First-principles data

We ran r²SCAN+rVV10 on the (110) surface of tetragonal (P42/nmc) HfO2 (indexed on the primitive cell, with water at a chemical potential of -1.5 eV from a free molecule's energy at 0 K, lowest termination found) (remark: this method missed its lab check) and found that its surface energy is 1.60 J/m².